Simulation summary

α-cristobalite SiO$_2$(101) surface with a single-silanol density of 4.9 nm⁻², reaction O-Si(nPr)Cl2* + H → O-Si(nPr)Cl* + HCl (ligand's removal by a hydrogen atom; following O-H* + Si(nPr)Cl3 → O-Si(nPr)Cl2* + HCl; the grafted Si is bonded to one O of the surface), 1.63 nm² slab cell / transition-state theory on rev-vdW-DF2//r²SCAN+rVV10 (remark: not checked against measurements) / log10(rate/s⁻¹) per free site from the gas at 1 Torr, 100 °C -0.7 / log10(rate/s⁻¹) per free site from the gas at 1 Torr, 200 °C 0.6 / log10(rate/s⁻¹) per free site from the gas at 1 Torr, 300 °C 1.5 / log10(rate/s⁻¹) per free site from the gas at 1 Torr, 400 °C 2.1
(100) silicon with a 2×1 dimer reconstruction and every dimer atom singly Cl-terminated, etch step (*Si)2SiCl2 + H2O(g) → (*Si)SiCl2(OH) + *SiH (H2O breaking the Si-Si back bond; once the site has reacted with 1 Cl2), periodic slab with a lateral area of 1.18 nm² / transition-state theory on HSE06-D3(BJ)//r²SCAN+rVV10 (remark: r2SCAN+rVV10 missed its lab check on barriers; includes the strain of a crowded layer) / log10(r/s⁻¹) for barrier crossing per vacant site from the gas at 1 Torr and 25 °C -2.2 / log10(r/s⁻¹) for barrier crossing per vacant site from the gas at 1 Torr and 250 °C -0.7 / log10(r/s⁻¹) for barrier crossing per vacant site from the gas at 1 Torr and 600 °C 0.1 / log10(k/s⁻¹) for barrier crossing from the adsorbed state at 25 °C 3.4